DFT results

NaDySSe in R3m by TASK => DOS within ~0.2 eV of EF 1.138 states/eV per atom, average electron speed at the Fermi level 0.569 10⁵ m/s, electron spin polarization in an energy window around EF -100 %, max. atomic spin moment ms 4.750 Bohr magnetons
Hf4ZrTiN4O6 in Cm, at 6 GPa by M06-2X => strong-absorption onset (α = 10 μm⁻¹) 6.811 eV, reflectance at 589 nm 11.56 %, refractive index at 589 nm 2.030, imaginary part of the refractive index at 589 nm 0.000, refractive index at 193 nm 2.491, imaginary part of the refractive index at 193 nm 0.000
TaVO5 in Pmc2_1, on the lattice of TaNbO5 by r2SCAN => ⟨dNN⟩ 1.781 Å, average distance from the V site to its 5 nearest neighbors 1.847 Å
C3H5NO2 in P-1 by rVV10 => wavenumber of the lowest-lying optical phonon at the Brillouin zone centre (negative if imaginary) 71.92 cm⁻¹